DFT results

Within r²SCAN, the (100) facet of TaP (space group I4$_1$md) (NbAs-type structure, 16.6 Å slab, relaxed in the 1×1 cell, a cut that shares one atomic plane's atoms between the two sides, with Ta and P outermost on both sides, on one of the slab's two faces, for the P atom 0.57 Å below the outermost atom) (remark: r2SCAN probably overstates the clean faces' magnetism; the clean faces are a reconstruction, which may need heat to form) is found to have an outward displacement from the bulk site of 0.90 Å, a lateral displacement from the bulk site of 2.13 Å, a Bader charge of -1.14 e and a shortest P-Ta distance of 2.492 Å.

Within r²SCAN, the (111) facet of CuAu (space group P4/mmm) (L10 structure, 15.6 Å slab, relaxed in the 1×1 cell, cut between atomic planes 2.23 Å apart, with Cu and Au outermost on both sides, for the Cu atom 0.12 Å below the outermost atom) is found to have an outward displacement from the bulk site of -0.06 Å, a lateral displacement from the bulk site of 0.14 Å, a Bader charge of 0.31 e and a shortest Cu-Au distance of 2.673 Å.

The [$\bar{1}$11]-oriented step edge on the (211) face of W (space group Im$\bar{3}$m) (unreconstructed, one layer high, from the vicinal (734) surface with terraces 15.6 Å wide, mean over the W atoms with 8 neighbours within 3.28 Å) was studied in PBEsol, where its outward displacement from the bulk site (normal to the vicinal surface) equals -0.18 Å, its mean change in its bond lengths from the bulk equals -2.6 % and its centre of its occupied d states (relative to the Fermi level) equals -2.25 eV.

The (011) facet of TiSi$_2$ (space group Cmcm) (C49 structure, axes a < c < b, 15.5 Å slab, relaxed in the 1×1 cell, a corrugated cut whose sides interlock by 0.40 Å, with Si outermost on both sides, for the Si atom 1.03 Å below the outermost atom) was studied in r²SCAN, where its outward displacement from the bulk site equals 0.03 Å, its lateral displacement from the bulk site equals 0.09 Å, its Bader charge equals -0.41 e and its shortest Si-Si distance equals 2.436 Å.

Within r²SCAN, the (01$\bar{1}$2) facet of WC (space group P$\bar{6}$m2) (WC-type structure, 16.1 Å slab, relaxed in the 1×1 cell, cut between atomic planes 0.41 Å apart, with C outermost on one side and W on the other, on the side cut with W outermost, for the outermost W atom) (remark: r2SCAN probably overstates the clean faces' magnetism) is found to have an outward displacement from the bulk site of -0.15 Å, a lateral displacement from the bulk site of 0.03 Å, a Bader charge of 0.84 e, a shortest W-C distance of 2.047 Å and an atomic magnetic moment of 0.43 μB.